Task: estimate the ωB97M-V/SMD//B3LYP-D4 with 12 explicit outer waters result for Ti(C2O4)2(OH)2²⁻ (aq) (octahedral, singlet, ligand bound by 4 carboxyl O; ligand, in any protonation state: oxalate).
Answer: summed IAO partial charge of the outer waters -0.32 e

Q: What does ωB97M-V/SMD//B3LYP-D4 with 12 explicit outer waters give for aqueous [Sb(C2H6O7P2)(OH)(H2O)2] (square pyramidal, singlet, ligand bound by 2 phosphoryl O, protonated at alcohol O and phosphoryl O ×2; ligand, in any protonation state: 1-hydroxyethane-1,1-diphosphonate)?
A: The summed IAO partial charge of the outer waters is 0.09 e.

Q: What does ωB97M-V/SMD//B3LYP-D4 with 12 explicit outer waters give for aqueous-phase [TiOCl(H2O)4]+ (octahedrally coordinated, singlet spin state)?
A: The summed IAO partial charge of the outer waters is 0.55 e.

Q: What does ωB97M-V/SMD//B3LYP-D4 with 12 explicit outer waters give for aqueous [Sb(NH3)(OH)3] (seesaw, singlet)?
A: The summed IAO partial charge of the outer waters is -0.22 e.

Q: What does ωB97M-V/SMD//B3LYP-D4 with 12 explicit outer waters give for aqueous-phase [Ga(C2H4NO2)2(H2O)2]+ (octahedral, singlet, ligand bound by 2 amine N and 2 carboxyl O; ligand, in any protonation state: glycinate)?
A: The summed IAO partial charge of the outer waters is 0.27 e.

Task: estimate the ωB97M-V/SMD//B3LYP-D4 with 12 explicit outer waters result for [Sc(NH3)(H2O)7]³⁺(aq) (geometry: square antiprism, spin state: singlet).
Answer: summed IAO partial charge of the outer waters 0.75 e

Q: What does ωB97M-V/SMD//B3LYP-D4 with 12 explicit outer waters give for aqueous [Ti(H3SiO4)(OH)5]²⁻ (octahedral, singlet, ligand bound by 1 O, protonated at O ×3; ligand, in any protonation state: silicate)?
A: The summed IAO partial charge of the outer waters is -0.60 e.

Q: What does ωB97M-V/SMD//B3LYP-D4 with 12 explicit outer waters give for MoO2Cl(OH)2²⁻ (aq) (trigonal bipyramidal, doublet)?
A: The summed IAO partial charge of the outer waters is -0.50 e.

Q: What does ωB97M-V/SMD//B3LYP-D4 with 12 explicit outer waters give for [WO2(O2)(OH)]⁻(aq) (roughly trigonal bipyramidal, singlet, ligand bound by 2 O; ligand, in any protonation state: peroxide)?
A: The summed IAO partial charge of the outer waters is -0.18 e.

Q: What does ωB97M-V/SMD//B3LYP-D4 with 12 explicit outer waters give for [MoO2(H3SiO4)2(H2O)2] in aqueous solution (octahedral, singlet, ligand bound by 2 O, protonated at O ×6; ligand, in any protonation state: silicate)?
A: The summed IAO partial charge of the outer waters is 0.34 e.

Q: What does ωB97M-V/SMD//B3LYP-D4 with 12 explicit outer waters give for TiOF4²⁻ (aq) (square pyramidal, singlet)?
A: The summed IAO partial charge of the outer waters is -0.45 e.

Q: What does ωB97M-V/SMD//B3LYP-D4 with 12 explicit outer waters give for aqueous [Co(HPO4)(H2O)5]⁺ (octahedral, singlet, ligand bound by 1 phosphoryl O, protonated at phosphoryl O; ligand, in any protonation state: phosphate)?
A: The summed IAO partial charge of the outer waters is 0.55 e.

Q: What does ωB97M-V/SMD//B3LYP-D4 with 12 explicit outer waters give for the [Cu(C2H3N)(H2O)4]2+ cation in aqueous media (square pyramidal, doublet, ligand bound by 1 N; ligand, in any protonation state: acetonitrile)?
A: The summed IAO partial charge of the outer waters is 0.52 e.

Task: estimate the ωB97M-V/SMD//B3LYP-D4 with 12 explicit outer waters result for aqueous [Cu(C5H7O2)(OH)]⁻ (T-shaped, singlet, ligand bound by 2 carbonyl O; ligand, in any protonation state: acetylacetonate).
Answer: summed IAO partial charge of the outer waters -0.42 e

Task: estimate the ωB97M-V/SMD//B3LYP-D4 with 12 explicit outer waters result for aqueous [Ge(H3SiO4)(OH)3] (tetrahedral, singlet, ligand bound by 1 O, protonated at O ×3; ligand, in any protonation state: silicate).
Answer: summed IAO partial charge of the outer waters 0.24 e

Task: estimate the ωB97M-V/SMD//B3LYP-D4 with 12 explicit outer waters result for [MoO2F2(H2O)2] in aqueous solution (octahedrally coordinated, singlet spin state).
Answer: summed IAO partial charge of the outer waters 0.18 e

Task: estimate the ωB97M-V/SMD//B3LYP-D4 with 12 explicit outer waters result for aqueous [CeCl2(OH)(H2O)5] (dodecahedral, doublet).
Answer: summed IAO partial charge of the outer waters -0.06 e

Q: What does ωB97M-V/SMD//B3LYP-D4 with 12 explicit outer waters give for aqueous [Zn(NH3)5]²⁺ (trigonal bipyramidal, singlet)?
A: The summed IAO partial charge of the outer waters is 0.14 e.

Task: estimate the ωB97M-V/SMD//B3LYP-D4 with 12 explicit outer waters result for aqueous-phase [Cu(C2H8N2)(OH)(H2O)2]+ (square pyramidal, doublet, ligand bound by 2 amine N; ligand, in any protonation state: ethylenediamine).
Answer: summed IAO partial charge of the outer waters 0.06 e

Q: What does ωB97M-V/SMD//B3LYP-D4 with 12 explicit outer waters give for the [Bi(C3H4N2)(OH)(H2O)5]2+ cation in aqueous media (pentagonal bipyramidal, singlet, ligand bound by 1 ring N, protonated at ring N; ligand, in any protonation state: imidazole)?
A: The summed IAO partial charge of the outer waters is 0.34 e.

Q: What does ωB97M-V/SMD//B3LYP-D4 with 12 explicit outer waters give for aqueous-phase [Cu(C2F3O2)(H2O)5]+ (octahedral, doublet, ligand bound by 1 carboxyl O; ligand, in any protonation state: trifluoroacetate)?
A: The summed IAO partial charge of the outer waters is 0.38 e.

Q: What does ωB97M-V/SMD//B3LYP-D4 with 12 explicit outer waters give for [MoO2(C4H4O5)(H2O)2] in aqueous solution (octahedral, singlet, ligand bound by 1 alcohol O and 1 carboxyl O, protonated at carboxyl O; ligand, in any protonation state: L-malate)?
A: The summed IAO partial charge of the outer waters is 0.14 e.

Q: What does ωB97M-V/SMD//B3LYP-D4 with 12 explicit outer waters give for [ZrCl(H2O)7]³⁺(aq) (dodecahedral, S = 0)?
A: The summed IAO partial charge of the outer waters is 1.06 e.

Q: What does ωB97M-V/SMD//B3LYP-D4 with 12 explicit outer waters give for TaOF2(OH)3²⁻ (aq) (octahedrally coordinated, singlet spin state)?
A: The summed IAO partial charge of the outer waters is -0.45 e.